Simulation summary

[ωB97M-V//ωB97X-D3(BJ)] gas-phase dissociation ZrCl2(OMe)2⁻ → ZrCl2(OMe) + OCH3⁻ (remark: not checked against measurements): dissociation energy at 0 K = 3.90 eV
[ωB97M-V//ωB97X-D3(BJ)] gas-phase fragmentation of precursor ion Si(NH2)4⁺ to product ion Si(NH2)3⁺ and neutral NH2 (remark: not checked against measurements): dissociation energy at 0 K = 1.66 eV
[ωB97M-V//ωB97X-D3(BJ)] gas-phase dissociation NbMe⁺ → Nb + CH3⁺ (remark: not checked against measurements): dissociation energy at 0 K = 5.66 eV
[ωB97M-V//ωB97X-D3(BJ)] gas-phase dissociation Nb(NtBu)Cl⁺ → NbCl⁺ + NtBu (remark: not checked against measurements): dissociation energy at 0 K = 5.65 eV
[ωB97M-V//ωB97X-D3(BJ)] the gas-phase dissociation ZrCp2⁺ → ZrCp⁺ + Cp (remark: not checked against measurements): dissociation energy at 0 K = 5.07 eV
[ωB97M-V//ωB97X-D3(BJ)] gas-phase dissociation RuCpH⁻ → RuH⁻ + Cp (remark: not checked against measurements; a ground state's spin is unsure; spin-contaminated): dissociation energy at 0 K = 3.64 eV
[ωB97M-V//ωB97X-D3(BJ)] gas-phase dissociation ZrCpCl2⁺ → ZrCl2 + Cp⁺ (remark: not checked against measurements): dissociation energy at 0 K = 6.20 eV
[ωB97M-V//ωB97X-D3(BJ)] breakup of the free negative ion MoSCl3⁻ into MoCl3 and S⁻ fragments (remark: not checked against measurements; unsure, as CCSD(T) disagrees): dissociation energy at 0 K = 4.90 eV
[ωB97M-V//ωB97X-D3(BJ)] gas-phase dissociation AlCl(OtBu)⁻ → Al(OtBu) + Cl⁻ (remark: not checked against measurements): dissociation energy at 0 K = 1.30 eV
[ωB97M-V//ωB97X-D3(BJ)] the gas-phase dissociation MoEtCl4⁻ → MoCl4 + C2H5⁻ (remark: not checked against measurements): dissociation energy at 0 K = 4.92 eV
[ωB97M-V//ωB97X-D3(BJ)] gas-phase dissociation CH2tBu⁻ → tBu⁻ + CH2, parent molecule: neopentyl radical (remark: not checked against measurements): dissociation energy at 0 K = 4.28 eV
[ωB97M-V//ωB97X-D3(BJ)] the gas-phase dissociation AlMe2(hfac)⁺ → AlMe(hfac)⁺ + CH3, hfac: hexafluoroacetylacetonato (remark: not checked against measurements): dissociation energy at 0 K = 0.73 eV